BaSrCaRuO6 (I-4); DFT-PBEsol; volumetric mass density 5.567 g/cm^3; average nearest-neighbor distance 2.091 angstrom; a-axis lattice constant 5.750 angstrom; lattice constant c 8.339 angstrom; Ba–neighbour distance averaged over the 12 closest atoms 2.918 angstrom; Sr–neighbour distance averaged over the 12 closest atoms 2.911 angstrom
La2CoGa (R3m); DFT-r2SCAN; volumetric mass density 6.806 g/cm^3; average nearest-neighbor distance 2.769 angstrom; a-axis lattice constant 4.387 angstrom; lattice constant c 17.85 angstrom; mean bond length between the Ga site and its 3 nearest neighbours 2.535 angstrom
monoclinic SnCaBa2SeS3 (#6); DFT-r2SCAN; volumetric mass density 4.317 g/cm^3; average nearest-neighbor distance 2.984 angstrom; a-axis lattice constant 7.514 angstrom; b lattice parameter 4.349 angstrom; lattice constant c 7.598 angstrom; interaxial angle β in the conventional cell 109.5 degrees
cubic KRbS (#216); DFT-r2SCAN; volumetric mass density 2.365 g/cm^3; average nearest-neighbor distance 3.293 angstrom; a-axis lattice constant 7.605 angstrom; mean bond length between the S site and its 8 nearest neighbours 3.293 angstrom
orthorhombic Zn3CdS4 (#38); DFT-r2SCAN; volumetric mass density 4.328 g/cm^3; average nearest-neighbor distance 2.358 angstrom; a-axis lattice constant 3.884 angstrom; b lattice parameter 7.803 angstrom; lattice constant c 11.06 angstrom; mean bond length between the Cd site and its 4 nearest neighbours 2.492 angstrom
rhombohedral Ga4B3P7 (#160); DFT-r2SCAN; volumetric mass density 3.799 g/cm^3; average nearest-neighbor distance 2.113 angstrom; a-axis lattice constant 3.581 angstrom; lattice constant c 62.35 angstrom; average first-shell bond length around the P site 2.181 angstrom
orthorhombic V2NbHfC4 (#25); DFT-r2SCAN; volumetric mass density 8.382 g/cm^3; average nearest-neighbor distance 2.131 angstrom; a-axis lattice constant 3.078 angstrom; b lattice parameter 4.390 angstrom; lattice constant c 6.177 angstrom; mean bond length between the V site and its 6 nearest neighbours 2.149 angstrom
trigonal VTiTa3N5 (#156); DFT-r2SCAN; volumetric mass density 11.64 g/cm^3; average nearest-neighbor distance 2.165 angstrom; a-axis lattice constant 2.898 angstrom; lattice constant c 13.97 angstrom; mean bond length between the Ti site and its 6 nearest neighbours 2.169 angstrom